Simulation summary

Calculations on TiPdSb (space group F-43m) with DFT (PBE) yield a volumetric mass density of 7.52 g/cm³, an energy relative to competing phases of 49 meV atom⁻¹, a cohesive energy of 4.38 eV per atom and a D(EF) of 1.75 per eV per atom.

Calculations on FePdP (space group Pnma, no. 62) with DFT (r2SCAN) yield a volumetric mass density of 8.50 g/cm³, an energy relative to competing phases of 61 meV atom⁻¹, a cohesive energy of 4.42 eV per atom and a D(EF) of 0.34 per eV per atom.

In experiments on SrTa2O6 (Pnma), the band gap is 4.4 eV (orthorhombic). Calculations on SrTa2O6 (space group Pnma) with hybrid DFT (HSE06) yield a calculated band gap of 4.9 eV.

Calculations on DyMg7 (space group R-3m, no. 166) with DFT (PBE) yield a volumetric mass density of 2.88 g/cm³, an energy relative to competing phases of 21 meV atom⁻¹ and a D(EF) of 0.47 per eV per atom.